Simulation summary

- α-cristobalite SiO₂(101) slab with single (Q3) silanols at a coverage of 4.9 nm⁻², C atom (in a molecule with no bond to the surface; bonded to 2 H, C and Si) of intact adsorbed (3-aminopropyl)triethoxysilane, surface coverage 0.61 nm⁻²: PBEsol ΔSCF on r²SCAN+rVV10 geometries (remark: not checked against measurements) core-level C 1s binding-energy shift (relative to C bonded to 2 H, C and Si in gaseous APTES) 0.31 eV
- bare (0001)-oriented ruthenium surface, C atom (bonded to H and 2 C, and to Ru of the surface; C-C 1.44 Å, C-surface Ru 2.17 Å; one of 2 alike) of intact adsorbed PhSH, surface coverage 0.99 nm⁻²: RPBE ΔSCF on r²SCAN+rVV10 geometries (remark: not checked against measurements; at best metastable, as a reacted form is lower) core-level C 1s binding-energy shift (relative to C bonded to H and 2 C in gaseous PhSH, 1.39 and 1.39 Å from its heavy neighbours, after adding the adsorbate-free surface's work function) -1.10 eV
- bare monoclinic HfO2(-111), C atom (in C4F5; bonded to 2 F and C, and to O of the surface) of reacted hexafluorobutadiene (split into C4F5 (on Hf and O) and F (on Hf)), coverage 0.76 per nm²: r²SCAN ΔSCF on r²SCAN+rVV10 geometries (remark: not checked against measurements; other products may be lower) C 1s CLS vs. the C site with 2 F and one C as bonded neighbors in gas-phase C₄F₆ 0.48 eV, C 1s BE shift due to initial-state effects (ref. C bound to 2 F and C in C₄F₆ vapour) 1.18 eV, final-state contribution to the C 1s core-level shift relative to C bonded to 2 F and C in gas-phase C₄F₆ -0.70 eV
- Si(100)-(2×1):H with H–Si–Si–H dimers, C atom (in C6H15O3Si; bonded to 2 H, O and C; one of 3 alike) of the adsorbed product of the step Si-H* + Si(OEt)4 → Si-Si(OEt)3* + EtOH, surface coverage 0.85 nm⁻²: PBEsol ΔSCF on r²SCAN+rVV10 geometries (remark: not checked against measurements; the product may have lower forms) core-level C 1s binding-energy shift (relative to C bonded to 2 H, O and C in gaseous Si(OEt)4) -0.99 eV
- bare α-Al2O3(0001), C atom (in C3H9Si; bonded to 3 H and Si; one of 3 alike) of the adsorbed product of the step SiMe3(NMe2) → SiMe3* + NMe2*, coverage 0.73 per nm²: PBEsol ΔSCF on r²SCAN+rVV10 geometries (remark: not checked against measurements; the product may have lower forms) C 1s core-level shift relative to C bonded to 3 H and one Si in gas-phase SiMe3(NMe2) -1.53 eV